Crystal, Space group, System, Method, Remark, Result
Rb2ZrBrCl5, I4mm, -, LDA, -, cell volume per atom 26.6 Å^3/atom
ordered Ga0.5Al2.5N2P, P3m1, "neutral P antisite on the N site (site 2 of 4), supercell size: 36 atoms, reference: pure elements", LDA, doubtful: it includes the strain energy of another functional's geometry, formation energy E_f 2.01 eV
Ba-Ga-Al compound BaGa3Al, -, "(100)-oriented slab, roughly 11 Å in thickness, outermost Al sites occupied by In", HISS, -, vacuum work function 3.65 eV
Mg-Ni-Cu compound Mg4NiCu2, R-3m, -, PBEsol, -, mean density of states in a window of roughly ±0.4 eV centred on EF 0.390 states/eV per atom
Ca-Rh-Sn compound CaRhSn2, Cmcm, "(001) slab, film thickness 7.5 Å", LDA, doubtful, mean density of states in a window of roughly ±0.2 eV centred on EF 0.544 states/eV per atom
juangodoyite Na2CuC2O6, P21/c, "Pb-on-Na substitution, 1/8 substitution", r2SCAN, -, calculated widest gap in the density of states around EF 2.410 eV; calculated energy gap between occupied and unoccupied states 0.000 eV
ZrPtSe2Te2, Cm, "freestanding sheet, 2-layer", LDA, doubtful, E_vac − E_CBM 5.10 eV
Ir-Co-Cu-Al compound IrCo2Cu2Al5, C2/m, "Ga-on-Al substitution (next to 3 Al, 3 Co, 3 Cu and 2 Ir), 1/15 substitution", PBEsol, -, mean density of states in a window of roughly ±0.4 eV centred on EF 0.477 states/eV per atom
Lu5ScHf2N8 (lutetium scandium hafnium nitride), Immm, -, PET-OMat-S (machine-learned potential), -, G_VRH 152.8 GPa; polycrystalline Young's modulus (Hill) 365.7 GPa; highest phonon frequency at q = 0 for the cell used in the calculation 599.9 cm^-1; mixing energy relative to Sc3HfN4 and Lu3HfN4 in the Cmmm structure 12.43 meV/atom; Poisson's ratio (Voigt–Reuss–Hill average) 0.196; longitudinal acoustic velocity (polycrystalline average) 5.958 km/s
NpCl3 (neptunium chloride), P63/m, "(0001) slab, film thickness 10.5 Å", PBEsol, -, maximum atom-resolved spin moment 3.749 Bohr magnetons
Ca2Zn6Si3 (calcium zinc silicide), P31m, "neutral Ca antisite on the Zn site (7-fold site), supercell size: 33 atoms, reference: pure elements", PBEsol, -, formation energy E_f 0.84 eV
PdCo2NiGe2, P3m1, "(11-20) surface, 8.0 Å film", HISS, doubtful: it includes the strain energy of another functional's geometry, surface energy 0.81 J/m^2
HfS3 (hafnium sulfide), P21/m, "Si-on-S substitution (site 3 of 3), 1/24 substitution", r2SCAN+rVV10, -, total spin magnetic moment of the cell 2 Bohr magnetons; maximum atom-resolved spin moment 0.618 Bohr magnetons
ordered Sr1.5Ca0.5Zn, P4/mmm, "neutral Sr vacancy (14-fold site), cell size N_atoms = 24", r2SCAN+SOC, -, mean density of states in a window of roughly ±0.4 eV centred on EF 0.881 states/eV per atom
Ti-Ta-Ru-Al compound Ti2TaRu4Al, P4/mmm, -, r2SCAN+rVV10, -, mean density of states in a window of roughly ±0.4 eV centred on EF 0.166 states/eV per atom
NbPd, P4/mmm, "(110) surface, 9.8 Å film", r2SCAN, -, mean density of states in a window of roughly ±0.2 eV centred on EF 0.939 states/eV per atom